First-principles data

| crystal | method | remark | result |
|---|---|---|---|
| the reaction TaNCl2* → TaCl2* + N* on N-terminated ε-TaN(10-11) | optB88-vdW//rev-vdW-DF2 | this method puts whole depositions too far uphill | reaction energy relative to isolated adsorbed species, without coadsorbate interactions 1.13 eV |
| As_Al in RhAl(110) (Al/Rh-terminated, site depth 2.2 Å) | rev-vdW-DF2 | - | As height above the topmost atoms of the clean surface -2.12 Å; As offset from the lattice site 0.06 Å; distance from the arsenic atom to its nearest rhodium neighbor 2.43 Å; AIM atomic charge q_As 0.18 e; maximum host-atom displacement 0.17 Å |